Simulation summary

With DFT (PBEsol), we obtain for a (111) film of CaCl2 (about 8 Å thick, with I for the outermost Cl) a theoretical smallest direct gap of 4.409 eV.
Calculations on the (010) surface of TiMoSi2 (space group P21/m) (4.0 Å film) with DFT (LDA) yield a work function of 4.54 eV.
With DFT (PBEsol), we obtain for the (110) surface plane of BSb (space group F-43m, No. 216) (film 5.5 angstroms in thickness) a theoretical band gap of 0.00 eV.
With DFT (LDA), we obtain for the (001) surface of C54 TiSi2 (space group Fddd) (10.7 Å film) (remark: doubtful: it includes the strain energy of another functional's geometry) a surface energy of 2.24 J/m2.
Calculations on neutral Ti on the Pt site in half-Heusler SnPtTi (24-atom host supercell, chemical potentials taken from the elemental phases) with DFT (PBEsol) yield a formation energy of 4.47 eV.
Calculations on Mo3TiCN (space group Imm2, No. 44) with PET-OMAD-S (machine-learned potential) yield a volume of 11.9 Å³/atom.
Calculations on MgZnHf2O6 (space group R3) with MACE-MPA-0+D3(BJ) (machine-learned potential) yield an elastic Debye temperature of 477.2 K.
Calculations on Al2Sc3N5 (space group Immm, No. 71) with PET-OMat-S (machine-learned potential) yield a shear modulus (Hill average) of 151.7 GPa, a Young's modulus (Hill average) of 365.3 GPa, a highest zone-centre vibration of the computed cell of 719.5 cm⁻¹, a Poisson's ratio (Hill average) of 0.204, a longitudinal speed of sound in a polycrystal of 9.956 km/s and a transverse speed of sound in a polycrystal of 6.069 km/s.
With DFT (PBEsol), we obtain for the (010) surface of HfTiGe2 (space group P21/m) (9.5 Å film) a surface energy of 1.72 J/m2.
With GFN1-xTB (tight binding), we obtain for neutral Ti on the Mo site in MoTiS4 (space group P-6m2, No. 187) (24-atom supercell) a density of states within about 0.4 eV of the Fermi level of 0.548 states/eV per atom.
With DFT (PBE), we obtain for the (11-20) surface plane of CuPt-ordered AlGaAs2 (space group R3m, No. 160) (film 8.1 angstroms in thickness) an ionization potential of 5.18 eV.
With MACE-MPA-0 (machine-learned potential), we obtain for In2Ga3AlP6 (space group Cm) a bulk modulus of 76 GPa.
Calculations on P substituting for Se in Cd4S3Se (space group P3m1, No. 156) (25% P doping) with DFT (r2SCAN) (remark: doubtful: the moment doesn't fit the electron count, so bands are partly filled on this k-mesh) yield a net spin moment of the cell of 0.778 μB and a largest spin moment on one atom of 0.240 μB.
Calculations on the (100) surface plane of AgYTe2 (space group P-421m, No. 113) (film 13.8 angstroms in thickness) with DFT (r2SCAN) yield an ionization potential of 5.59 eV.
Calculations on the (010) surface of FeSb2 (space group Pnnm) (9.8 Å film) with MACE-MPA-0 (machine-learned potential) yield a surface energy of 0.88 J/m2.
Calculations on the (101) surface plane of tetrataenite (FeNi) (film 10.1 angstroms in thickness) with RPBE yield a magnetic moment of 1.67 μB/atom.